r2SCAN run on PbZnUO5 in C2/c, #15 finished: m_e* (6° from c*) = 16 m₀, electron m* (∥ b) = 21 m₀, electron m* at 6° relative to the a axis = 23 m₀
r2SCAN+rVV10 run on Rb2ThI5Cl in I4mm finished: m_e* (∥ ab) = 1.2 m₀, electron m* (∥ c) = 8.5 m₀
r2SCAN+rVV10 run on NaTc12Br25 in P-1, #2 finished: electron effective mass along an axis tilted 2 degrees from [01−1] = 1.6 m₀, electron m* at 21° relative to the a axis = 17 m₀, electron effective mass along an axis tilted 3 degrees from [1−1−1] = 24 m₀
r2SCAN run on K3CuGe4 in Pmmn finished: electron m* (∥ c) = 0.30 m₀, effective mass of electrons along the crystallographic a axis = 0.61 m₀, electron m* (∥ b) = 0.89 m₀
r2SCAN run on Na2PdPtO4 in P2/m, #10 finished: electron m* (∥ b) = 1.1 m₀, electron effective mass along an axis tilted 7 degrees from [101] = 1.1 m₀, electron effective mass along an axis tilted 9 degrees from [10−1] = 6.1 m₀
r2SCAN+rVV10 run on Mg2AtBr3 in P-3m1, #164 finished: m_e* (∥ ab) = 0.26 m₀, electron m* (∥ c) = 0.29 m₀
r2SCAN+rVV10 run on Bi4MnSe7 in C2/m, #12 finished: electron m* (∥ b) = 0.11 m₀, electron m* at 6° relative to the a axis = 0.20 m₀, m_e* (6° from c*) = 0.62 m₀
r2SCAN+rVV10 run on MgI2·8H2O in Cmce finished: effective mass of electrons along the crystallographic a axis = 0.40 m₀, electron m* (∥ c) = 0.40 m₀, electron m* (∥ b) = 0.43 m₀
r2SCAN run on Na2HgThS4 in P2/m, #10 finished: electron m* (∥ b) = 0.29 m₀, m_e* (2° from a*) = 0.31 m₀, electron effective mass m_e* at 2° from c = 0.56 m₀
r2SCAN+rVV10 run on NaTl4Cl5 in C2/m finished: electron m* (∥ b) = 0.34 m₀, electron effective mass along an axis tilted 14 degrees from [10−1] = 0.43 m₀, electron effective mass along an axis tilted 6 degrees from [101] = 0.50 m₀
r2SCAN+rVV10 run on C14H17N3O3 in P-1, #2 finished: electron m* at 6° relative to the a axis = 1.6 m₀, electron effective mass m_e* (7° off the b-axis) = 17 m₀
r2SCAN run on K2BaNpO5 in Immm, #71 finished: effective mass of electrons along the crystallographic a axis = 1.9 m₀, electron m* (∥ b) = 4.4 m₀
r2SCAN+U run on Mg2MnHfO6 in R3, #146 finished: m_e* (∥ ab) = 2.0 m₀, electron m* (∥ c) = 1.3 m₀
r2SCAN run on LaPdCrO6 in P-31c, #163 finished: m_e* (∥ ab) = 2.5 m₀, electron m* (∥ c) = 2.8 m₀
r2SCAN run on Pb3ZrTi2O9 in Pmm2, #25 finished: effective mass of electrons along the crystallographic a axis = 0.88 m₀, electron m* (∥ b) = 1.0 m₀
r2SCAN run on Nd4Ge3S12 in R3c finished: m_e* (∥ ab) = 4.7 m₀, electron m* (∥ c) = 2.0 m₀
r2SCAN run on KV2AsO8 in C2/m, #12 finished: electron m* (∥ b) = 1.0 m₀, effective mass of electrons along the crystallographic a axis = 11 m₀
r2SCAN+rVV10 run on RbAgS in P6_3/mmc, #194 finished: m_e* (∥ ab) = 0.12 m₀, electron m* (∥ c) = 0.43 m₀
r2SCAN+U run on GaVO3 in Cmcm, #63 finished: electron m* (∥ b) = 1.8 m₀, electron m* (∥ c) = 2.0 m₀, effective mass of electrons along the crystallographic a axis = 2.3 m₀
r2SCAN+rVV10 run on CdZnSe2 in P3m1, #156 finished: m_e* (∥ ab) = 0.12 m₀, electron m* (∥ c) = 0.12 m₀
r2SCAN+rVV10 run on CsZnI3 in Cmc21 finished: effective mass of electrons along the crystallographic a axis = 0.25 m₀, electron m* (∥ b) = 0.42 m₀, electron m* (∥ c) = 1.2 m₀
r2SCAN run on Cs2Sb2O5 in P1, #1 finished: electron effective mass along an axis tilted 9 degrees from [1−10] = 1.1 m₀, electron effective mass along an axis tilted 16 degrees from [101] = 1.5 m₀, electron effective mass along an axis tilted 21 degrees from [01−1] = 2.8 m₀
r2SCAN+rVV10 run on Rb3La2ErSe6 in C2/m, #12 finished: electron m* (∥ b) = 0.58 m₀, electron m* at 8° relative to the a axis = 0.59 m₀, m_e* (8° from c*) = 0.70 m₀
r2SCAN run on Rb3Ca2CdF9 in P-3m1, #164 finished: m_e* (∥ ab) = 0.60 m₀, electron m* (∥ c) = 0.62 m₀
r2SCAN+rVV10 run on KNa5Se3 in Cmcm, #63 finished: electron m* (∥ b) = 0.26 m₀, electron m* (∥ c) = 0.27 m₀, effective mass of electrons along the crystallographic a axis = 0.28 m₀
r2SCAN+rVV10 run on Ba3AlAs3 in Cmce, #64 finished: electron m* (∥ c) = 0.47 m₀, effective mass of electrons along the crystallographic a axis = 0.94 m₀, electron m* (∥ b) = 0.99 m₀
r2SCAN+U run on VO(H2PO4)2 in P4/ncc finished: electron m* (∥ c) = 1.5 m₀
r2SCAN+U run on SrLaMnSnO6 in P1, #1 finished: electron effective mass along an axis tilted 15 degrees from [110] = 1.1 m₀, electron effective mass m_e* at 8° from c = 1.6 m₀, electron effective mass along an axis tilted 12 degrees from [1−10] = 1.7 m₀
r2SCAN run on Al2Ge2O7 in P2_1/c, #14 finished: electron effective mass perpendicular to the bc plane = 0.36 m₀, electron m* (∥ b) = 0.41 m₀, electron m* (∥ c) = 0.44 m₀
r2SCAN run on KAgGeF6 in P312, #149 finished: m_e* (∥ ab) = 0.61 m₀, electron m* (∥ c) = 0.76 m₀
r2SCAN run on 12R-Cs2NaAlF6 finished: m_e* (∥ ab) = 0.49 m₀, electron m* (∥ c) = 0.47 m₀
r2SCAN+rVV10 run on Tl2Se5 in C2/m, #12 finished: electron m* at 10° relative to the a axis = 0.13 m₀, m_e* (10° from c*) = 0.23 m₀, electron m* (∥ b) = 0.27 m₀